Co3Pd (Imm2), (100) surface, 6.4 Å film / MACE-MPA-0 (machine-learned potential) / surface energy: 2.00 J/m²
ordered Cd0.5Hg0.5S0.5Te0.5 (R3m), (11-20) slab, 4.5 Å film / r2SCAN / surface energy: 0.16 J/m²
Cd2SSe (P3m1), (11-20) surface, 8.4 Å film / PBE (remark: doubtful: it includes the strain energy of another functional's geometry) / surface energy: 0.25 J/m²
delta-tungsten mononitride (P-6m2), (11-20) slab, 5.7 Å film / PBE / surface energy: 1.66 J/m²
hexagonal Na3Sb (P63/mmc), (0001) surface, 4.7 Å film / WC (remark: doubtful: it includes the strain energy of another functional's geometry) / surface energy: 0.29 J/m²
WC-type niobium mononitride (P-6m2), (11-20) slab, 8.8 Å film / PBEsol (remark: doubtful: it includes the strain energy of another functional's geometry) / surface energy: 3.37 J/m²
GaAl6 (C2/m), (100) surface, 4.7 Å film / PBEsol / surface energy: 1.03 J/m²
B1 potassium fluoride, (001) slab, 21.2 Å film / PBEsol / surface energy: 0.19 J/m²
Hf2CSi (Pmn2_1), (100) slab, 4.8 Å film / PBE (remark: doubtful: it includes the strain energy of another functional's geometry) / surface energy: 2.46 J/m²
thallium gallium telluride (TlGaTe2) (I4/mcm), (100) slab, 4.2 Å film / PET-OMAD-S (machine-learned potential) / surface energy: 0.21 J/m²
NbMnAs2 (P-3m1), (10-10) slab, 12.4 Å film / PET-OMat-S (machine-learned potential) / surface energy: 0.95 J/m²
GaAlP2 (P3m1), (11-20) surface, 5.8 Å film / LDA (remark: doubtful: it includes the strain energy of another functional's geometry) / surface energy: 0.99 J/m²
tantalum arsenide (TaAs) (I4_1md), (110) slab, 3.6 Å film / PET-OMat-S (machine-learned potential) / surface energy: 1.69 J/m²
ferruccite (NaBF4) (Cmcm), (001) surface, 6.9 Å film / SevenNet-l3i5 (machine-learned potential) / surface energy: 0.16 J/m²
MoTi (Cmmm), (010) slab, 4.7 Å film / EAM (force field) / surface energy: 1.76 J/m²
AgNi (P-6m2), (11-20) slab, 8.2 Å film / EAM (force field) / surface energy: 1.16 J/m²
ordered PtGe0.5Si0.5 (P2_1/m), (010) slab, 5.5 Å film / PET-OMat-S (machine-learned potential) / surface energy: 1.16 J/m²
CuAl2-type NiZr2, (101) slab, 8.2 Å film / EAM (force field) / surface energy: 1.90 J/m²
Sn4Pt (Ccce), (001) slab, 13.1 Å film / LDA (VWN) (remark: doubtful: it includes the strain energy of another functional's geometry) / surface energy: 0.81 J/m²
TaTiN2 (P-3m1), (10-10) slab, 10.2 Å film / r2SCAN+SOC (remark: doubtful: it includes the strain energy of another functional's geometry) / surface energy: 2.02 J/m²
orthorhombic tridymite (silicon dioxide) (C222_1), (110) slab, 8.7 Å film / PBEsol / surface energy: 1.08 J/m² [experiment: SiO2 (phase not stated): mean surface energy 0.2577 J/m² (powder, filler surface in air, sum of dispersion and polar components, gravimetric wetting measurement)]
AlGa2As2Sb (P3m1), (11-20) slab, 4.1 Å film / LDA (remark: doubtful: it includes the strain energy of another functional's geometry) / surface energy: 0.61 J/m²
TaNbN (P4/nmm), (100) surface, 4.7 Å film / PET-OMat-S (machine-learned potential) / surface energy: 2.15 J/m²
ordered Mg0.25Zn0.75O (Amm2), (010) slab, 11.7 Å film / CHGNet 0.3.0 (machine-learned potential) (remark: doubtful: the cell's symmetry or starting geometry may have kept it from a lower structure) / surface energy: 2.10 J/m²
InCd (P4/nmm), (110) slab, 6.7 Å film / PET-OMAD-S (machine-learned potential) / surface energy: 0.47 J/m²
ordered NbAs0.5P0.5 (Imm2), (010) slab, 5.2 Å film / PET-MAD-S 1.6 (machine-learned potential) / surface energy: 2.58 J/m²
GaFe2As (P2_1), (100) slab, 13.6 Å film / PET-OMat-S (machine-learned potential) / surface energy: 1.22 J/m²
LiHg3 (P6_3/mmc), (0001) slab, 12.0 Å film / SevenNet-0 (machine-learned potential) / surface energy: 0.16 J/m²
PtAgCu2 (Pmm2), (110) surface, 6.6 Å film / LDA (remark: doubtful: it includes the strain energy of another functional's geometry) / surface energy: 1.82 J/m²
In2Ga2AlAs5 (R3m), (11-20) surface, 6.2 Å film / r2SCAN (remark: doubtful: it includes the strain energy of another functional's geometry) / surface energy: 0.68 J/m²
lautite (CuAsS), (100) slab, 11.2 Å film / r2SCAN (remark: doubtful: it includes the strain energy of another functional's geometry) / surface energy: 0.47 J/m²
Ge2SiC (Cm), (010) slab, 4.7 Å film / r2SCAN (remark: doubtful: it includes the strain energy of another functional's geometry) / surface energy: 0.95 J/m²